Calculated properties

At the r²SCAN level, AlMg2AgTe4 in I-42m shows a G of 15 GPa and an elastic modulus (E) of 40 GPa.